Calculated properties

| crystal | case | functional | d(H···N) to the closest acceptor that N–H points towards [Å] | donor–acceptor distance d(N···N) for the closest acceptor faced by N–H [Å] | θ(N-H...N) to the closest acceptor in front of the N-H bond [deg] |
|---|---|---|---|---|---|
| c-boron nitride | H-vacancy pair (Hᵢ–Va_B), charge -2, C3v symmetry, atom: the defect's H, with 1 N as neighbours | r2SCAN | 1.95 | 2.71 | 127 |